Crystal & Case & Theory & Remark & IR intensity per cell from the dynamic dipole normal to the surface [km/mol] \\
\hline
α-cristobalite SiO2(101) with 4.9 single silanols per nm² & band of the Hf-Cl stretch of Cl bonded to Hf (one mode per cell) at the reacting site after the step La-O-H* + HfCl4 → La-O-HfCl3* + HCl (earlier: LaCp3 binds at O-H and loses Cp as CpH, then H2O replaces the grafted group's Cp with OH, releasing CpH (twice)), 1.6 nm² cell & rev-vdW-DF2 & not checked against measurements; the product may have lower forms; less sure, as it couples to atoms that were held & 1.4 \\